Computed values

| Compound | Case | Functional | Remark | Result |
|---|---|---|---|---|
| neutral Al atom interacting with a neutral Y atom in vacuum | lowest state found, impact parameter b = 0, vs. E_cm | scalar-relativistic r2SCAN | not checked against measurements | internuclear separation at closest approach for E = 1000 eV 0.507 Å; internuclear separation at closest approach for E = 3000 eV 0.3319 Å |
| neutral Zr atom interacting with a neutral Te atom in vacuum | lowest state found, impact parameter b = 0, vs. E_cm | scalar-relativistic ωB97M-V | not checked against measurements | internuclear separation at closest approach for E = 1000 eV 0.704 Å; internuclear separation at closest approach for E = 3000 eV 0.4995 Å |
| neutral P atom interacting with a neutral Br atom in vacuum | lowest state found, impact parameter b = 0, vs. E_cm | scalar-relativistic r2SCAN | not checked against measurements | internuclear separation at closest approach for E = 1 eV 1.689 Å; internuclear separation at closest approach for E = 3 eV 1.621 Å; internuclear separation at closest approach for E = 10 eV 1.475 Å; internuclear separation at closest approach for E = 30 eV 1.275 Å; internuclear separation at closest approach for E = 100 eV 0.999 Å; internuclear separation at closest approach for E = 300 eV 0.735 Å |
| neutral Ar atom interacting with a neutral Ca atom in vacuum | lowest state found, impact parameter b = 0, vs. E_cm | scalar-relativistic ωB97M-V | not checked against measurements | internuclear separation at closest approach for E = 1 eV 2.383 Å; internuclear separation at closest approach for E = 3 eV 2.025 Å; internuclear separation at closest approach for E = 10 eV 1.675 Å; internuclear separation at closest approach for E = 30 eV 1.346 Å; internuclear separation at closest approach for E = 100 eV 0.983 Å; internuclear separation at closest approach for E = 300 eV 0.725 Å |
| an isolated pair of neutral In and Tl atoms | lowest electronic state found, head-on collision, by centre-of-mass energy | scalar-relativistic r2SCAN | not checked against measurements; lacks spin-orbit coupling, which matters here | internuclear separation at closest approach for E = 1 eV 2.167 Å; internuclear separation at closest approach for E = 3 eV 2.031 Å; internuclear separation at closest approach for E = 10 eV 1.807 Å; internuclear separation at closest approach for E = 30 eV 1.563 Å; internuclear separation at closest approach for E = 100 eV 1.285 Å |
| neutral Cl atom interacting with a neutral Ru atom in vacuum | lowest state found, impact parameter b = 0, vs. E_cm | scalar-relativistic MP2 | not checked against measurements | internuclear separation at closest approach for E = 1 eV 1.663 Å; internuclear separation at closest approach for E = 3 eV 1.598 Å; internuclear separation at closest approach for E = 10 eV 1.452 Å; internuclear separation at closest approach for E = 30 eV 1.253 Å; internuclear separation at closest approach for E = 100 eV 1.010 Å; internuclear separation at closest approach for E = 300 eV 0.793 Å |
| neutral Ne atom interacting with a neutral Ni atom in vacuum | lowest state found, impact parameter b = 0, vs. E_cm | scalar-relativistic CCSD(T) | not checked against measurements | internuclear separation at closest approach for E = 3000 eV 0.2655 Å |
| neutral Ag atom interacting with a neutral Cd atom in vacuum | lowest state found, impact parameter b = 0, vs. E_cm | scalar-relativistic CCSD(T) | not checked against measurements; less sure, as one determinant describes the pair poorly | internuclear separation at closest approach for E = 100 eV 1.226 Å |
| neutral Be atom interacting with a neutral Lu atom in vacuum | lowest state found, impact parameter b = 0, vs. E_cm | scalar-relativistic LDA | not checked against measurements | internuclear separation at closest approach for E = 1000 eV 0.381 Å; internuclear separation at closest approach for E = 3000 eV 0.2442 Å |
| neutral Ar atom interacting with a neutral Lu atom in vacuum | lowest state found, impact parameter b = 0, vs. E_cm | scalar-relativistic CCSD(T) | not checked against measurements | internuclear separation at closest approach for E = 1 eV 2.408 Å; internuclear separation at closest approach for E = 3 eV 2.055 Å; internuclear separation at closest approach for E = 10 eV 1.716 Å; internuclear separation at closest approach for E = 30 eV 1.407 Å; internuclear separation at closest approach for E = 100 eV 1.082 Å; internuclear separation at closest approach for E = 300 eV 0.828 Å |
| neutral K atom interacting with a neutral Zn atom in vacuum | lowest state found, impact parameter b = 0, vs. E_cm | scalar-relativistic PBE0 | not checked against measurements | internuclear separation at closest approach for E = 1 eV 2.481 Å; internuclear separation at closest approach for E = 3 eV 2.068 Å; internuclear separation at closest approach for E = 10 eV 1.600 Å; internuclear separation at closest approach for E = 30 eV 1.270 Å; internuclear separation at closest approach for E = 100 eV 0.962 Å; internuclear separation at closest approach for E = 300 eV 0.717 Å |
| an isolated pair of neutral Cr atoms | lowest electronic state found, head-on collision, by centre-of-mass energy | scalar-relativistic CCSD(T) | not checked against measurements; less sure, as one determinant describes the pair poorly | internuclear separation at closest approach for E = 1 eV 1.454 Å; internuclear separation at closest approach for E = 3 eV 1.359 Å; internuclear separation at closest approach for E = 10 eV 1.223 Å |
| neutral Be atom interacting with a neutral Tc atom in vacuum | lowest state found, impact parameter b = 0, vs. E_cm | scalar-relativistic PBE0 | not checked against measurements | internuclear separation at closest approach for E = 1000 eV 0.3538 Å; internuclear separation at closest approach for E = 3000 eV 0.2133 Å |
| an isolated pair of neutral Ar and Br atoms | lowest electronic state found, head-on collision, by centre-of-mass energy | scalar-relativistic ωB97M-V | not checked against measurements | internuclear separation at closest approach for E = 1000 eV 0.532 Å; internuclear separation at closest approach for E = 3000 eV 0.3578 Å |
| neutral F atom interacting with a neutral Mg atom in vacuum | lowest state found, impact parameter b = 0, vs. E_cm | scalar-relativistic PBE0 | not checked against measurements | internuclear separation at closest approach for E = 1 eV 1.291 Å; internuclear separation at closest approach for E = 3 eV 1.243 Å; internuclear separation at closest approach for E = 10 eV 1.135 Å; internuclear separation at closest approach for E = 30 eV 0.977 Å; internuclear separation at closest approach for E = 100 eV 0.715 Å; internuclear separation at closest approach for E = 300 eV 0.4913 Å |
| an isolated pair of neutral I and Bi atoms | lowest electronic state found, head-on collision, by centre-of-mass energy | scalar-relativistic r2SCAN | not checked against measurements | internuclear separation at closest approach for E = 300 eV 1.062 Å; internuclear separation at closest approach for E = 1000 eV 0.794 Å; internuclear separation at closest approach for E = 3000 eV 0.581 Å |
| an isolated pair of neutral Br and Rb atoms | lowest electronic state found, head-on collision, by centre-of-mass energy | scalar-relativistic LDA | not checked against measurements | internuclear separation at closest approach for E = 1000 eV 0.621 Å; internuclear separation at closest approach for E = 3000 eV 0.4377 Å |
| an isolated pair of neutral Na and Sc atoms | lowest electronic state found, head-on collision, by centre-of-mass energy | scalar-relativistic PBE0 | not checked against measurements | internuclear separation at closest approach for E = 1000 eV 0.4086 Å; internuclear separation at closest approach for E = 3000 eV 0.2503 Å |
| an isolated pair of neutral K and Ge atoms | lowest electronic state found, head-on collision, by centre-of-mass energy | scalar-relativistic Hartree-Fock | not checked against measurements | internuclear separation at closest approach for E = 1000 eV 0.523 Å; internuclear separation at closest approach for E = 3000 eV 0.3516 Å |
| neutral He atom interacting with a neutral Zn atom in vacuum | lowest state found, impact parameter b = 0, vs. E_cm | scalar-relativistic Hartree-Fock | not checked against measurements | internuclear separation at closest approach for E = 1000 eV 0.2251 Å; internuclear separation at closest approach for E = 3000 eV 0.126 Å |
| neutral S atom interacting with a neutral Rb atom in vacuum | lowest state found, impact parameter b = 0, vs. E_cm | scalar-relativistic Hartree-Fock | not checked against measurements | internuclear separation at closest approach for E = 1000 eV 0.528 Å; internuclear separation at closest approach for E = 3000 eV 0.351 Å |
| single gas-phase pair of neutral P atoms | lowest state found, impact parameter b = 0, vs. E_cm | scalar-relativistic Hartree-Fock | not checked against measurements | internuclear separation at closest approach for E = 1000 eV 0.4182 Å; internuclear separation at closest approach for E = 3000 eV 0.2515 Å |
| neutral Tc atom interacting with a neutral Ag atom in vacuum | lowest state found, impact parameter b = 0, vs. E_cm | scalar-relativistic MP2 | not checked against measurements; less sure, as one determinant describes the pair poorly | internuclear separation at closest approach for E = 10 eV 1.693 Å; internuclear separation at closest approach for E = 30 eV 1.434 Å; internuclear separation at closest approach for E = 3000 eV 0.4949 Å |
| an isolated pair of neutral Sb and Pb atoms | lowest electronic state found, head-on collision, by centre-of-mass energy | scalar-relativistic MP2 | not checked against measurements; lacks spin-orbit coupling, which matters here | internuclear separation at closest approach for E = 1 eV 2.095 Å; internuclear separation at closest approach for E = 3 eV 1.989 Å; internuclear separation at closest approach for E = 10 eV 1.803 Å; internuclear separation at closest approach for E = 30 eV 1.572 Å; internuclear separation at closest approach for E = 100 eV 1.293 Å |
| neutral Cd atom interacting with a neutral Pt atom in vacuum | lowest state found, impact parameter b = 0, vs. E_cm | scalar-relativistic LDA | not checked against measurements; lacks spin-orbit coupling, which matters here | internuclear separation at closest approach for E = 1 eV 1.956 Å; internuclear separation at closest approach for E = 3 eV 1.874 Å; internuclear separation at closest approach for E = 10 eV 1.711 Å; internuclear separation at closest approach for E = 30 eV 1.503 Å; internuclear separation at closest approach for E = 100 eV 1.240 Å |
| an isolated pair of neutral Ar and Ga atoms | lowest electronic state found, head-on collision, by centre-of-mass energy | scalar-relativistic Hartree-Fock | not checked against measurements | internuclear separation at closest approach for E = 1000 eV 0.514 Å; internuclear separation at closest approach for E = 3000 eV 0.341 Å |
| neutral F atom interacting with a neutral Cu atom in vacuum | lowest state found, impact parameter b = 0, vs. E_cm | scalar-relativistic LDA | not checked against measurements | internuclear separation at closest approach for E = 1000 eV 0.3979 Å; internuclear separation at closest approach for E = 3000 eV 0.2559 Å |
| neutral Co atom interacting with a neutral Au atom in vacuum | lowest state found, impact parameter b = 0, vs. E_cm | scalar-relativistic LDA | not checked against measurements | internuclear separation at closest approach for E = 1000 eV 0.653 Å; internuclear separation at closest approach for E = 3000 eV 0.4778 Å |
| an isolated pair of neutral Ga and Kr atoms | lowest electronic state found, head-on collision, by centre-of-mass energy | scalar-relativistic MP2 | not checked against measurements | internuclear separation at closest approach for E = 1000 eV 0.604 Å; internuclear separation at closest approach for E = 3000 eV 0.419 Å |
| neutral Ge atom interacting with a neutral Rh atom in vacuum | lowest state found, impact parameter b = 0, vs. E_cm | scalar-relativistic LDA | not checked against measurements | internuclear separation at closest approach for E = 1 eV 1.630 Å; internuclear separation at closest approach for E = 3 eV 1.584 Å; internuclear separation at closest approach for E = 10 eV 1.476 Å; internuclear separation at closest approach for E = 30 eV 1.313 Å; internuclear separation at closest approach for E = 100 eV 1.088 Å; internuclear separation at closest approach for E = 300 eV 0.857 Å |
| neutral S atom interacting with a neutral Nb atom in vacuum | lowest state found, impact parameter b = 0, vs. E_cm | scalar-relativistic ωB97M-V | not checked against measurements | internuclear separation at closest approach for E = 1 eV 1.643 Å; internuclear separation at closest approach for E = 3 eV 1.593 Å; internuclear separation at closest approach for E = 10 eV 1.471 Å; internuclear separation at closest approach for E = 30 eV 1.284 Å; internuclear separation at closest approach for E = 100 eV 1.027 Å; internuclear separation at closest approach for E = 300 eV 0.783 Å |
| neutral K atom interacting with a neutral W atom in vacuum | lowest state found, impact parameter b = 0, vs. E_cm | scalar-relativistic LDA | not checked against measurements | internuclear separation at closest approach for E = 300 eV 0.838 Å; internuclear separation at closest approach for E = 1000 eV 0.604 Å; internuclear separation at closest approach for E = 3000 eV 0.4293 Å |